Simulation summary

the aqueous oxidation of the Ge-H bond of GeH2(GeH3)-H (a cluster model of germanium) by H2O2, 3 further explicit waters, etchant at 1 mol/L, one-step oxidation / r²SCAN-D4/SMD//B3LYP-D4 (remark: this method missed its lab check; the change with temperature is unreliable; B3LYP-D4 and ωB97M-V disagree, so the saddle may be misplaced; ωB97M-V's barriers for Ge and SiGe are far above those from measured etch rates) / log10 of the Eyring rate per bond in s⁻¹ (80 °C, 1 mol/L of etchant): -2.1
reaction of HBr with WO2(OH)–OWO2OH (model compound for WO3) that cleaves the W–O linkage in aqueous solution, explicit solvation by 3 extra waters, 1 molar etchant in preassociated form, bond from metal to entering group formed first / PBE0-D3(BJ)/SMD//B3LYP-D4 (remark: this method missed its lab check; the change with temperature is unreliable; the metal has fewer neighbors than in many solids, so may react far more easily than its film; the metal may hold too few waters; ωB97M-V's barriers on metals are below measured ones; forms with a further bridge, which can be much lower, were left out) / log10 of the Eyring rate per bond in s⁻¹ (80 °C, 1 mol/L of preassociated etchant): 3.7
aqueous Si-Si cleavage reaction between HF and the Si(SiH3)(OH)F-SiH3 cluster model of silicon, 3 added explicit waters, c(etchant) = 1 mol/L, along the associative path / ωB97M-V/C-PCM//B3LYP-D4 (remark: this method missed its lab check; the change with temperature is unreliable) / log10 of the Eyring rate per bond in s⁻¹ (80 °C, 1 mol/L of etchant): -1.7
wet-etch step in which aqueous HF2⁻ breaks the Ge-Si bond of the SiGe cluster model Ge(SiH3)2F-SiH3, direct mechanism with no adduct intermediate, 3 additional explicit waters, etchant concentration 1 mol/L / r²SCAN-D4/SMD//B3LYP-D4 (remark: this method missed its lab check; the change with temperature is unreliable; ωB97M-V's barriers for Ge and SiGe are far above those from measured etch rates) / log10 of the Eyring rate per bond in s⁻¹ (80 °C, 1 mol/L of etchant): -9.0